First-principles data

* FrAuSiS3 (C2/m), at 300 K: r2SCAN+rVV10 lattice thermal conductivity (a) 0.64 W/(m K), lattice thermal conductivity (b) 0.68 W/(m K), lattice thermal conductivity (c) 1.0 W/(m K)